Calculated properties

1. D022 NbPd3, lead-on-niobium substitution, 1 in 9: r2SCAN-L (remark: doubtful: it includes the strain energy of another functional's geometry) energy of substitution 0.75 eV
2. Ba2PI (space group R-3m), (11-20) surface, 7.0 Å film: r2SCAN ionization energy 2.94 eV
3. O2Si, (10-11)-oriented slab, about 14 Å thick, with Se for the outermost O: WC calculated VBM–CBM gap 1.26 eV
4. monoclinic Al2Co2NbTi (space group Pm, No. 6): r2SCAN atomic volume 13.8 A^3/atom
5. hexagonal CuTe2Zr6 (space group P-62m, No. 189), (10-10) face, 13.1 Å film: HSE06 (remark: doubtful: it includes the strain energy of another functional's geometry) E_surf 1.47 J/m2
6. orthorhombic Ca2IrPdZn (space group Imm2, No. 44): HSE06 calculated VBM–CBM gap 0.00 eV
7. tetragonal Ir8Ta (space group I4/mmm, No. 139): SevenNet-l3i5 (machine-learned potential) incompressibility 332 GPa
8. hexagonal GeNbTi (space group P-62m, No. 189), (10-10) face, 5.9 Å film: PBEsol density of states within about 0.2 eV of the Fermi energy 1.244 states/eV per atom
9. TiCoPtGa, (100) film, about 10 Å thick: HSE06 density of states within about 0.2 eV of the Fermi energy 0.487 states/eV per atom
10. LaRhNiGa2 (space group P4/nmm), (100) surface, 8.5 Å film: HSE06 calculated VBM–CBM gap 0.00 eV
11. orthorhombic Fe5Mn3 (space group Pmm2, No. 25): rev-vdW-DF2 density of states within about 0.4 eV of the Fermi energy 1.261 states/eV per atom, max. atomic spin moment ms 0.002 Bohr magnetons
12. rhombohedral CuF6Y (space group R-3, No. 148): DD-PBE0 calculated HOMO-LUMO energy gap ΔEHL 5.837 eV, max. atomic spin moment ms 1.388 Bohr magnetons